First-principles data

Crystal  Space group  Theory  Result
KCu4AsS4  No. 4  r²SCAN  minimum copper–sulfur bond distance d_min 2.19 Å; minimum arsenic–sulfur bond distance d_min 2.25 Å; minimum potassium–sulfur bond distance d_min 3.13 Å
Sc6Ag5Sn  No. 71  r²SCAN  elastic shear modulus 31.9 GPa; tensile modulus 85.3 GPa; Poisson coefficient 0.34; ρ 6.30 g/cm3; K 86.3 GPa; universal anisotropy index A^U 1.9